Calculated properties

## Hf2 N3 V1 (space group Immm), ferromagnetic (001) planes stacked antiferromagnetically
PBEsol results
mean atomic volume: 10.6 Å³ per atom

## CaTiO3 (space group Pm-3m), on the lattice of CaSnO3
PBE results
effective mass of electrons: 0.65 m_e

## Co1 Fe1 (space group Pm-3m)
LAK results
magnetic moment per atom: 2.43 μ_B/atom
lab value: saturation moment per atom = 2.5 μB (0 K)

## Rb2SnBrClI4 (space group I4mm), on the lattice of Cs2SnBrClI4
r2SCAN+D3(BJ) results
remark: doubtful
directional harmonic mean hole mass ⟨1/mh*⟩⁻¹: 0.808 m_e

## cubic CsCdCl3 (space group Pm-3m), +2% biaxial strain in the (001) plane
PBEsol results
remark: without LO-TO splitting
highest phonon wavenumber at q = 0 (without LO–TO splitting): 251 cm-1

## Li1 Mn1 O4 Rh1 (space group Imma)
PET-OMat-S (machine-learned potential) results
mean atomic volume: 10.7 Å³ per atom

## ordered InP0.2As0.4Sb0.4 (space group Imm2)
SevenNet-l3i5 (machine-learned potential) results
mean atomic volume: 31.5 Å³ per atom

## Co1 Ir1 O6 Sr2 (space group I4/m)
PBE results
density of states within about 0.2 eV of the Fermi energy: 0.456 states/eV per atom
DOS spin polarization near EF: -58.78 %
largest single-site spin moment (m_max): 2.777 μB

## ordered SnS1.5Se0.5 (space group P3m1), at 2 GPa
PBE+D3(BJ) results
computed E_gap: 0.55 eV

## ordered W0.25Mo0.75O3 (space group Pm), biaxially strained by +1.5% in the (001) plane
rev-vdW-DF2 results
computed minimum direct energy gap: 2.456 eV

## Mo1 O5 W1 (space group I4mm)
optB88-vdW results
formation enthalpy: -2.07 eV atom⁻¹

## chalcopyrite NaPN2, biaxially strained by -2.4% in the (001) plane
GW (G₀W₀@PBEsol) results
computed E_gap: 6.44 eV

## C2 Si1 Ti1 (space group R3m)
revTPSS results
remark: doubtful
effective mass of electrons: 0.82 m_e

## Hf3GeO8 (space group Pmm2)
HSE06@PBE results
computed E_gap: 3.64 eV

## Zn2InAl3O8 (space group Cm), -1.5% biaxial strain in the (010) plane
optB88-vdW results
computed minimum direct energy gap: 2.359 eV

## CdSiCS (space group P3m1)
HSE06 results
computed minimum direct energy gap: 1.842 eV

## rutile GeO2, +2% [001] uniaxial strain, lateral dimensions fixed
PBE results
remark: without LO-TO splitting
highest phonon wavenumber at q = 0 (without LO–TO splitting): 764 cm-1
lab value: unstrained GeO2 (rutile, P42/mnm): highest zone-centre phonon = 870 cm⁻¹ (single crystal, B2g, Raman)

## ordered Hf0.25Zr0.5Ti0.25O2 (space group C222), biaxially strained by -1% in the (001) plane
LDA results
mean atomic volume: 13.0 Å³ per atom

## Ni3Fe (space group R-3m), -1.2% uniaxial strain along [0001]
PET-OMat-S (machine-learned potential) results
elastic strain energy: 1.625 meV per atom
stress along the uniaxial loading direction (positive for tension): -4.007 GPa

## Ba3 Nb2 O9 Sr1 (space group P-3m1), biaxially strained by +3% in the (0001) plane
LDA results
directional harmonic mean hole mass ⟨1/mh*⟩⁻¹: 1.582 m_e
elastic strain energy: 15.21 meV per atom
mean in-plane stress (negative in compression): 5.435 GPa

## Al2 C1 N1 Ti4 (space group P-3m1), biaxially strained by -3.6% in the (10-10) plane
PET-OMAD-S (machine-learned potential) results
elastic strain energy: 34.61 meV per atom
mean in-plane stress (negative in compression): -12.37 GPa

## spinel Ni2GeO4, biaxially strained by +1.6% in the (001) plane
PBEsol results
directional harmonic mean hole mass ⟨1/mh*⟩⁻¹: 1.587 m_e
largest single-site spin moment (m_max): 1.540 μB
elastic strain energy: 4.323 meV per atom
mean in-plane stress (negative in compression): 4.471 GPa
lab value: unstrained Ni2GeO4 (spinel, Fd-3m): ordered moment = 2.2 μB (for Ni, neutron diffraction)

## La1 O3 Y1 (space group P-3m1), biaxially strained by -3% in the (0001) plane
PBEsol results
a-axis lattice constant: 3.663 Å
lattice constant c: 12.25 Å
crystallographic density Dx: 6.434 g/cm^3
average nearest-neighbour interatomic distance: 2.293 Å
shortest bond length from O to its first coordination sphere: 2.196 Å
maximum first-shell O–neighbour separation r_max: 3.167 Å

## L12 AuPd3
EAM (force field) results
incompressibility: 182 GPa